Computed values

Calculations on orthorhombic Sn₂HfGeO₈ (Cmm2) with LDA yield a hole mass (harmonic mean over directions) of 1.569 m_e.

With r2SCAN, we obtain for tetragonal ZnCu₂Br₄ (P4̄2m) a hole mass (harmonic mean over directions) of 1.213 m_e.

Calculations on tetragonal Al₂LiAgSe₄ (I4̄) with WC (remark: doubtful) yield a hole mass (harmonic mean over directions) of 1.415 m_e.

Calculations on KTlO2 (P-3m1) with PBEsol yield a hole mass (harmonic mean over directions) of 1.109 m_e, a shear modulus (Hill average) of 29.77 GPa, a Young's modulus (Hill average) of 79.22 GPa, an elastic constant C11 of 143.3 GPa and an elastic constant C12 of 64.87 GPa.

With HLE16, we obtain for Zn4SeTe3 (I-42m) a hole mass (harmonic mean over directions) of 0.347 m_e.

With BLYP, we obtain for TlGaCl5F (P1) (remark: doubtful) a hole mass (harmonic mean over directions) of 2.336 m_e.

Calculations on RbAuSe (Cmcm) (on the lattice of CsAuSe) with LDA yield a hole mass (harmonic mean over directions) of 0.760 m_e.

Calculations on monoclinic Cd₄SeS₂Te (Pm) with r2SCAN yield a hole mass (harmonic mean over directions) of 0.330 m_e, a highest zone-centre vibration of the computed cell of 268.5 cm⁻¹ and an energy of mixing from Cd4Se3Te and Cd4S3Te in the Pm structure of -2.799 meV/atom.

With r2SCAN, we obtain for trigonal InBaGeH (P3m1) a hole mass (harmonic mean over directions) of 0.120 m_e.

With mTASK, we obtain for trigonal CoSrO₆Cl (P312) (remark: doubtful) a hole mass (harmonic mean over directions) of 6.056 m_e.

Calculations on orthorhombic AlIn₃As₂Sb₂ (Cmm2) with r2SCAN (remark: doubtful: the gap is so narrow that the bands may be inverted) yield a hole mass (harmonic mean over directions) of 0.082 m_e.

With r2SCAN, we obtain for rhombohedral TaNa₃SSe₃ (R3m) (remark: doubtful) a hole mass (harmonic mean over directions) of 4.110 m_e.

With PBEsol, we obtain for monoclinic Sn₂HgPb₃S₆ (C2/m) (remark: doubtful: the gap is so narrow that the bands may be inverted) a hole mass (harmonic mean over directions) of 0.130 m_e.

With HISS, we obtain for monoclinic SnLi₄SiS₆ (Cm) (remark: doubtful) a hole mass (harmonic mean over directions) of 0.804 m_e.

With r2SCAN+D3(BJ), we obtain for tetragonal GaAuS₂ (I4̄2m) (remark: doubtful) a hole mass (harmonic mean over directions) of 0.643 m_e.

With PBEsol, we obtain for monoclinic SbGa₃Se₄Te₂ (Cm) (remark: doubtful) a hole mass (harmonic mean over directions) of 0.572 m_e.

Calculations on trigonal InHgCsCl₆ (P312) with LDA (remark: doubtful) yield a hole mass (harmonic mean over directions) of 3.894 m_e.

Calculations on monoclinic Zn₂LiNaI₆ (Cm) with r2SCAN+D3(BJ) (remark: doubtful) yield a hole mass (harmonic mean over directions) of 0.796 m_e.

With LDA, we obtain for trigonal BiMgRbBr₆ (P312) (remark: doubtful: it relaxed to a cell whose proportions differ from the given one's by over 8%) a hole mass (harmonic mean over directions) of 2.520 m_e, a shear modulus (Hill average) of 5.42 GPa, a Young's modulus (Hill average) of 14.58 GPa, an elastic constant C11 of 34.49 GPa and an elastic constant C12 of 21.52 GPa.

With HSE06, we obtain for triclinic GaKGeSe₃S (P1) (remark: doubtful) a hole mass (harmonic mean over directions) of 1.988 m_e.

Calculations on Ba2ZrSnN4 (I-4) with HLE17 yield a hole mass (harmonic mean over directions) of 1.169 m_e.

With r2SCAN, we obtain for tetragonal ZnPb₃Se₄ (I4̄2m) a hole mass (harmonic mean over directions) of 0.527 m_e.

Calculations on rhombohedral Bi₂YNaO₆ (R3) with BLYP yield a hole mass (harmonic mean over directions) of 1.866 m_e.

With r2SCAN+D3(BJ)-ATM, we obtain for monoclinic Cd₂PdRb₂Cl₈ (C2/m) (remark: doubtful) a hole mass (harmonic mean over directions) of 3.674 m_e.

Calculations on monoclinic RaTe₂ (C2/c) with LAK yield a hole mass (harmonic mean over directions) of 1.150 m_e.

Calculations on rhombohedral PbLi₂GeCl₆ (R3) with r2SCAN (remark: doubtful) yield a hole mass (harmonic mean over directions) of 5.908 m_e.

With HLE17, we obtain for Ga5P4Sb (Cm) (remark: doubtful) a hole mass (harmonic mean over directions) of 0.343 m_e.

Calculations on SrTlAlTeSe3 (Aem2) with r2SCAN (remark: doubtful) yield a hole mass (harmonic mean over directions) of 0.948 m_e.

With SCAN, we obtain for tetragonal Cs₂Ca₂SbBi (P4mm) (remark: doubtful) a hole mass (harmonic mean over directions) of 2.389 m_e.

Calculations on orthorhombic SnAg₂Te₃ (Cmc2₁) with r2SCAN (remark: doubtful: the gap is so narrow that the bands may be inverted) yield a hole mass (harmonic mean over directions) of 1.118 m_e.

With PBEsol, we obtain for LaAgOSe (P4/nmm) a hole mass (harmonic mean over directions) of 0.430 m_e, a shear modulus (Hill average) of 38.52 GPa, a Young's modulus (Hill average) of 99.20 GPa, an elastic constant C11 of 153.1 GPa and an elastic constant C12 of 57.53 GPa.

Calculations on Tl2TiBr6 (C2/m) with MVS yield a hole mass (harmonic mean over directions) of 1.579 m_e.